DFT results

DFT-r2SCAN run on Zr2Co17 in R-3m, (0001) surface finished: surface energy = 2.37 J/m²
DFT-r2SCAN run on monoclinic ZrCu2Te3 in C2/m, (40-1) facet finished: surface energy = 0.23 J/m²